Q: What does harmonic transition-state theory on rev-vdW-DF2 give for the surface reaction H2O(ads) + O(ads) → 2 OH(ads) on Mo(110) (remark: this method missed its lab check on barriers; a lower minimum lies just before the saddle)?
A: The log10 of the forward rate constant in s⁻¹ (200 °C, per site at unit coverages) is 10.2, the log10 of the forward rate constant in s⁻¹ (300 °C, per site at unit coverages) is 10.5 and the log10 of the forward rate constant in s⁻¹ (400 °C, per site at unit coverages) is 10.6.

Task: estimate the harmonic transition-state theory on r²SCAN+rVV10//rev-vdW-DF2 result for the reaction cyclo[CCHCH2CHCHCHCHCH]* → CHCHCHCHCHCH2CHC* on Al-terminated θ-CuAl2(001) (remark: the same calculation in rev-vdW-DF2 missed its lab check on barriers).
Answer: log10 of the forward rate constant in s⁻¹ (200 °C) 0.6, log10 of the forward rate constant in s⁻¹ (300 °C) 2.9, log10 of the forward rate constant in s⁻¹ (400 °C) 4.4 and log10 of the backward rate constant in s⁻¹ (300 °C) -2.9

Q: What does harmonic transition-state theory on rev-vdW-DF2 give for CHNH2(ads) → CNH2(ads) + H(ads) on NiAl(110) with mixed Al/Ni termination (remark: this method missed its lab check on barriers)?
A: The log10 of the forward rate constant in s⁻¹ (200 °C) is 6.0, the log10 of the forward rate constant in s⁻¹ (300 °C) is 7.5, the log10 of the forward rate constant in s⁻¹ (400 °C) is 8.5 and the log10 of the backward rate constant in s⁻¹ (300 °C, per site at unit coverages) is 6.3.

Task: estimate the harmonic transition-state theory on RPBE//rev-vdW-DF2 result for CH3CH(CH3)NCH2_ads → CH3CH(CH3)NCH_ads + H_ads on silicon-terminated CoSi2(111).
Answer: log10 of the forward rate constant in s⁻¹ (200 °C) 9.3, log10 of the forward rate constant in s⁻¹ (300 °C) 10.1, log10 of the forward rate constant in s⁻¹ (400 °C) 10.6, log10 of the backward rate constant in s⁻¹ (300 °C, per site at unit coverages) 5.2 and log10 of the reaction probability per collision from the gas (300 °C) -6.7

Task: estimate the harmonic transition-state theory on RPBE//rev-vdW-DF2 result for the reaction between surface-bound TaCl5 and one hydrogen adatom to give TaCl4 and HCl, both adsorbed, on the N-terminated (10-11) face of epsilon-phase TaN (remark: a much lower path may exist; probably too high; only an estimate, as no saddle converged; a reactant or product has no intact minimum).
Answer: log10 of the forward rate constant in s⁻¹ (200 °C, per site at unit coverages) -8.2, log10 of the forward rate constant in s⁻¹ (300 °C, per site at unit coverages) -4.2 and log10 of the forward rate constant in s⁻¹ (400 °C, per site at unit coverages) -1.4

Q: What does harmonic transition-state theory on optB88-vdW//rev-vdW-DF2 give for the loss of one H atom from adsorbed HN(CH3)2 to the W(110) surface, leaving N(CH3)2* and H* (remark: the same calculation in rev-vdW-DF2 missed its lab check on barriers)?
A: The log10 of the forward rate constant in s⁻¹ (200 °C) is 6.4, the log10 of the forward rate constant in s⁻¹ (300 °C) is 7.6, the log10 of the forward rate constant in s⁻¹ (400 °C) is 8.5, the log10 of the backward rate constant in s⁻¹ (300 °C, per site at unit coverages) is 0.5 and the log10 of the reaction probability per collision from the gas (300 °C) is 0.0.

Task: estimate the harmonic transition-state theory on r²SCAN+rVV10//rev-vdW-DF2 result for ring opening of adsorbed cyclo[CCHCHCHCH] to CHCHCHCHC* on Ni(111) (remark: the same calculation in rev-vdW-DF2 missed its lab check on barriers).
Answer: log10 of the forward rate constant in s⁻¹ (200 °C) 6.7, log10 of the forward rate constant in s⁻¹ (300 °C) 7.7, log10 of the forward rate constant in s⁻¹ (400 °C) 8.5 and log10 of the backward rate constant in s⁻¹ (300 °C) 4.4

Task: estimate the harmonic transition-state theory on optB88-vdW//rev-vdW-DF2 result for the elementary step SiCl2F* → SiClF* + Cl* on Si-terminated MoSi2(10-11) (hexagonal phase) (remark: the same calculation in rev-vdW-DF2 missed its lab check on barriers; the saddle has no imaginary mode on a rigid slab).
Answer: log10 of the forward rate constant in s⁻¹ (200 °C) 11.2, log10 of the forward rate constant in s⁻¹ (300 °C) 11.4, log10 of the forward rate constant in s⁻¹ (400 °C) 11.6 and log10 of the backward rate constant in s⁻¹ (300 °C, per site at unit coverages) 6.0

Task: estimate the harmonic transition-state theory on rev-vdW-DF2 result for the reaction COH* → OH* + C* on Si/Ti-terminated C54-TiSi2(131) (axes a < b < c) (remark: this method missed its lab check on barriers; the surface itself rearranges).
Answer: log10 of the forward rate constant in s⁻¹ (200 °C) 10.2, log10 of the forward rate constant in s⁻¹ (300 °C) 10.8, log10 of the forward rate constant in s⁻¹ (400 °C) 11.2 and log10 of the backward rate constant in s⁻¹ (300 °C, per site at unit coverages) -2.5

Q: What does harmonic transition-state theory on optB88-vdW//rev-vdW-DF2 give for CCHO* + O* -> CCO* + OH* on Ru (10-15) (remark: the same calculation in rev-vdW-DF2 missed its lab check on barriers)?
A: The log10 of the forward rate constant in s⁻¹ (200 °C, per site at unit coverages) is -8.6, the log10 of the forward rate constant in s⁻¹ (300 °C, per site at unit coverages) is -4.8, the log10 of the forward rate constant in s⁻¹ (400 °C, per site at unit coverages) is -2.0 and the log10 of the backward rate constant in s⁻¹ (300 °C, per site at unit coverages) is -1.3.

Task: estimate the harmonic transition-state theory on RPBE//rev-vdW-DF2 result for PH* → H* + P* on Co(0001) (remark: the path may rise further; only an estimate, as no saddle converged).
Answer: log10 of the forward rate constant in s⁻¹ (200 °C) 11.9, log10 of the forward rate constant in s⁻¹ (300 °C) 12.2, log10 of the forward rate constant in s⁻¹ (400 °C) 12.3 and log10 of the backward rate constant in s⁻¹ (300 °C, per site at unit coverages) 8.0

Task: estimate the harmonic transition-state theory on optB88-vdW//rev-vdW-DF2 result for the reaction Ta((CH3)3CN)(N(CH3)2)3* → Ta(CH3C(CH2)(CH3)N)(N(CH3)2)3* + H* on Al-terminated Al3Ta(110) (remark: the same calculation in rev-vdW-DF2 missed its lab check on barriers).
Answer: log10 of the forward rate constant in s⁻¹ (200 °C) -0.8, log10 of the forward rate constant in s⁻¹ (300 °C) 1.6, log10 of the forward rate constant in s⁻¹ (400 °C) 3.3, log10 of the backward rate constant in s⁻¹ (300 °C, per site at unit coverages) 1.8 and log10 of the reaction probability per collision from the gas (300 °C) 0.0